reaction Pt(CH3)3(Cp)* → Pt(cyclo[CCHCHCHCH])(CH3)3* + H* on Si-terminated PtSi(011) (axes b < a < c) precovered with 5.7 Cl per nm², 1.58 nm² cell
functional: rev-vdW-DF2
remark: the surface itself rearranges; the layer rearranges into a higher form than its reference, and a lower one may exist
C-H bond length in the transition state (breaking bond): 1.44 Å
magnitude of the TS imaginary frequency with the slab atoms held fixed: 628 1/cm
transition-state net Bader charge of the adsorbate: -0.23 e
ZPE difference between transition state and initial state: -0.15 eV

gaseous Co(CO)(NO)(thf), name: carbonyl(nitrosyl)(tetrahydrofuran)cobalt
functional: r²SCAN-D4//ωB97X-D3(BJ)
remark: not checked against measurements; not a one-electron transition, so may not be a spectrum's first strong band
VDE of the anion (dissociated into weakly bound fragments): 2.28 eV

Al/Mo co-substituted rutile TiO$_{2}$ (2 Al and 1 Mo per 16 f.u., each replacing one Ti), lowest arrangement found, stress-free, space group Cm
functional: HSE06 on r²SCAN+rVV10 geometries
remark: not checked against measurements
calculated E$_{g}$: 3.0 eV

clean (110) surface of tungsten, surface W atom (bonded to 10 W, and to N of the adsorbate; 0.2 Å above the adsorbate-free surface's top heavy atom; one of 3 alike) beside intact adsorbed Ti(NMe2)4, coverage 0.88 per nm²
functional: r²SCAN on r²SCAN+rVV10 geometries
remark: at best metastable, as a reacted form is lower
W Bader charge (ground state): 0.22 e
final-state Bader charge of W, including the core-hole charge: -0.39 e
initial-state ΔBE(W 4f7/2) range across like atoms (max − min): 0.14 eV